{"formula": "Ta4CuTe4Se4", "sg": "F-43m", "case": "neutral Se(Te), 52-atom cell", "xc": "hybrid DFT (HSE06)", "electronic density of states near the Fermi level (within about 0.4 eV) [states/eV per atom]": 0.598}
{"formula": "Cd2SPo", "sg": "I-42d", "xc": "DFT (PBEsol)", "V/N [Å³/atom]": 30.3}